InPt2Ca2 (C2/c) was studied in DFT-r2SCAN, where its Θ_D (elastic) equals 227.1 K.
Within MGGAC, Sb incorporated on the Pb sublattice (Sb_Pb) in PbY3C (Pm-3m) (1/8 substitution) is found to have a density of electronic states g(E) within roughly 0.4 eV on either side of the Fermi level of 0.442 states/eV per atom.
Mo incorporated on the Fe sublattice (Mo_Fe) in AlCo2FeC (P2/m) (1/6 substitution) was studied in r²SCAN+rVV10 (remark: doubtful: it includes the strain energy of another functional's geometry), where its energy of substitution equals 0.30 eV.
Within DFT-r2SCAN, Si incorporated on the O sublattice (Si_O) in cubic perovskite barium zirconate (with 8.33% silicon) (remark: doubtful) is found to have a highest spin moment of any atom of 0.806 Bohr magnetons.
The (11-20) surface of MgHgZn2S4 (R3m) (9.8 Å film) was studied in rMS-RPBEl, where its ionization potential equals 5.63 eV.
In incorporated on the Au sublattice (In_Au) (site 4 of 5) in Au5Sr4Ge3 (Cm) (1/15 substitution) was studied in DFT-PBEsol, where its energy of substitution equals 0.38 eV.
Within DFT-r2SCAN, a neutral missing Mg atom (v_Mg) in AgSc3Mg2 (P4/mmm) (24-atom host supercell) is found to have a density of electronic states g(E) within roughly 0.4 eV on either side of the Fermi level of 1.038 states/eV per atom.
Within DFT-r2SCAN, a neutral missing Sc atom (v_Sc) (site 7 of 7) in TiHfSc14 (Amm2) (32-atom host supercell) is found to have a density of electronic states g(E) within roughly 0.4 eV on either side of the Fermi level of 1.564 states/eV per atom.
A neutral missing La atom (v_La) in Cu4PtLa (F-43m) (24-atom supercell, elemental reference states) was studied in DFT-r2SCAN, where its E_f equals 3.67 eV.
Within MACE-MPA-0 (machine-learned potential), YPtAg (Cmcm) is found to have a formation energy per atom of -0.83 eV/atom.
Within DFT-r2SCAN, Na incorporated on the Sn sublattice (Na_Sn) in SnS2 (tin disulfide) (I4_1/amd) (1/8 substitution) is found to have a length of lattice vector a of 7.375 Å, a lattice parameter c of 10.95 Å, an average of the 6 shortest interatomic distances from the doping site of 3.018 Å and a volume change per atom of 4.447 %.
Within DFT-r2SCAN, Ni3CaSr5Si9 (Amm2) is found to have a volumetric mass density of 3.886 g cm⁻³, an average nearest-neighbor distance ⟨d_NN⟩ of 2.640 Å, a length of lattice vector a of 3.813 Å, a unit cell dimension b of 18.77 Å, a lattice parameter c of 10.83 Å and an average distance between Ca and its 9 nearest neighbours of 3.128 Å.
Within DFT-HSE06, the (010) surface of GaBiSe3 (P2_1/m) (film thickness 11.7 Å) is found to have an average nearest-neighbor distance ⟨d_NN⟩ of 2.515 Å, a vertical distance between the film's topmost and bottommost nuclei of 11.11 Å and a minimum interatomic distance of 2.366 Å.
Within DFT-r2SCAN, a (11-20) slab of AlCu2Ba (ca. 13 Å thick, in the ordered crystal's own setting) is found to have a work function of 3.14 eV.
Within DFT-PBEsol, Pb substituting for Ge in D019 Fe3Ge (P63/mmc) (1 in 6) is found to have a density of electronic states g(E) within roughly 0.4 eV on either side of the Fermi level of 0.828 states/eV per atom, a spin polarization ratio near the Fermi energy of -25.39 %, a net spin magnetisation per cell of 37.79 Bohr magnetons and a highest spin moment of any atom of 2.164 Bohr magnetons.
Within DFT (LDA), an isolated sheet of SnHfSe4 (P2_1/m) (2-layer slab) is found to have a calculated band gap of 0.52 eV.
Within DFT (LDA), the (100) surface of ZnMg2S2Se (Cmc2_1) (film thickness 17.9 Å) is found to have a calculated band gap of 2.54 eV.
The (110) surface of ThCs2H2S4 (P-1) (film thickness 13.1 Å) was studied in r²SCAN+SOC, where its calculated direct band gap equals 3.011 eV.
Within HSE06@PBE, an isolated sheet of CdCl2 (cadmium chloride) (R-3m) (1-layer slab) is found to have a CBM depth below vacuum of 3.61 eV.
The (10-10) surface of Sc2Te3 (R-3) (8.1 Å film) was studied in DFT-HSE06, where its ionization potential equals 5.48 eV.
A neutral missing Sr atom (v_Sr) (6-fold site) in Sr4Te3 (R-3m) (28-atom host supercell) was studied in TASK (remark: doubtful: the moment doesn't fit the electron count, so bands are partly filled on this k-mesh), where its calculated energy gap between occupied and unoccupied states equals 0.000 eV.
A neutral missing P atom (v_P) (site 3 of 4) in Al5InP4As2 (Pm) (24-atom host supercell) was studied in DFT-r2SCAN, where its average outward displacement of the defect's nearest neighbors equals -0.160 Å and its largest displacement of a host atom equals 0.422 Å.
Within HSE12, the neutral B interstitial (B_i) in Pd4Ca2PAs3 (P-4m2) (40-atom host supercell) is found to have a density of electronic states g(E) within roughly 0.4 eV on either side of the Fermi level of 0.279 states/eV per atom.
A neutral missing Cu atom (v_Cu) (site 2 of 7) in ZnCu14Mn (Amm2) (48-atom host supercell) was studied in DFT-r2SCAN, where its average outward displacement of the defect's nearest neighbors equals -0.023 Å and its largest displacement of a host atom equals 0.037 Å.